Computed values

bare W(110) versus amorphous Si3N4 with 4.3 NH2 and 4.3 NH per nm², initial uptake of HfCl4 after the inhibitor N,N-dimethylaniline (100 Pa; a full layer wherever it stays), precursor at 10 Pa by transition-state theory on optB88-vdW//r2SCAN+rVV10 (no better than guessing on published processes) (remark: r2SCAN+rVV10 missed its lab check on sticking probabilities; first steps on ideal surfaces, not a film's selectivity; one patch of a glass that a learned potential made; the limits are for a further step that takes 1 s or no time; the slab has a lower form; this approach missed its lab check on selectivity; uptake on Si3N4 may be too high; uptake on W(110) may be too low) => minimum log10 ratio of the uptake rate on W(110) to that on Si3N4 at 150 °C -9.3, minimum log10 ratio of the uptake rate on W(110) to that on Si3N4 at 250 °C -10.9, minimum log10 ratio of the uptake rate on W(110) to that on Si3N4 at 350 °C -12.0, upper end of the range of log10(rate on W(110) / rate on Si3N4) for uptake at 150 °C 0.0, upper end of the range of log10(rate on W(110) / rate on Si3N4) for uptake at 250 °C 0.0, upper end of the range of log10(rate on W(110) / rate on Si3N4) for uptake at 350 °C -0.2